First-principles data

- GeSi3O8 in C2, +1% biaxial strain in the (001) plane: DFT (PBE) lattice constant a 7.278 Å, lattice constant b 7.275 Å, lattice constant c 7.112 Å, density 2.513 g/cm³, mean distance to the nearest neighbour 1.639 Å, shortest distance from Ge to its first shell of neighbours 1.753 Å
- Zr2GeO3 in P-6m2, no. 187: DFT (PBEsol) lattice constant a 3.070 Å, lattice constant c 9.735 Å, density 6.335 g/cm³, mean distance to the nearest neighbour 2.279 Å